First-principles data

According to optB86b-vdW, a neutral Ga vacancy (site 2 of 7) in Ga7P4AsSb2 in Cm (28-atom cell, from the pure elements) (remark: doubtful: it includes the strain energy of another functional's geometry) has a formation enthalpy of 3.31 eV.
According to r2SCAN, a neutral Ga-on-Ta antisite (3-fold site) in Ta₅GaB₂ in Fmmm (32-atom supercell, elemental reference states) has a formation enthalpy of 2.48 eV.
According to PBEsol, a neutral Ti vacancy (site 3 of 5) in HfTi5V2N4 in Pm (36-atom cell, from the pure elements) has a formation enthalpy of 4.03 eV.
At the vdW-DF3-opt1 level, a neutral Ge-on-Sn antisite in SnGe₅ in Pmm2 (24-atom host supercell, Sn-rich regime) (remark: doubtful: it includes the strain energy of another functional's geometry) shows a formation enthalpy of -0.16 eV.